HSE06 (partly with r2SCAN force constants) + T-matrix and Boltzmann transport predicts that an iron atom occupying an indium lattice site in rhombohedral IGZO (R3m) (chemically ordered model, uncharged defects at 1E20/cm³, 5 unpaired e⁻ per defect) (remark: the same calculation in r2SCAN missed its lab check; leaves out scattering by the defect's spin or reorientation; the real, disordered material conducts heat much less well) has a mode-averaged phonon scattering rate at 0.5 THz due solely to defect-induced mass disorder of 0.0037 ns⁻¹, a mode-averaged phonon scattering rate at 1 THz due solely to defect-induced mass disorder of 0.057 ns⁻¹, a mode-averaged phonon scattering rate at 1.5 THz due solely to defect-induced mass disorder of 0.30 ns⁻¹, a mode-averaged phonon scattering rate at 2 THz due solely to defect-induced mass disorder of 0.78 ns⁻¹, a mode-averaged phonon scattering rate at 3 THz due solely to defect-induced mass disorder of 10 ns⁻¹ and a mode-averaged phonon scattering rate at 4 THz due solely to defect-induced mass disorder of 13 ns⁻¹.
transition-state theory on rev-vdW-DF2//r2SCAN+rVV10 gives the reaction Mo(CO)6 → Mo(CO)5* + CO at a full inhibitor layer of 2,2,6,6-tetramethyl-3,5-heptanedione (enol) (bound by Hthd + OH* → C11H19O2* + H2O; 1.4 per nm²), less one molecule per cell, on amorphous SiO2 with 4.1 OH per nm² (1.45 nm² cell, gas at 10 Pa) (remark: not checked against measurements; one patch of a glass that a learned potential made; the slab has a lower form; with estimated vibrations) an Arrhenius desorption energy E_des of the gaseous product, T = 250 °C of 0.17 eV and a log10 k in s⁻¹ for the product desorption step at 250 °C of 11.9.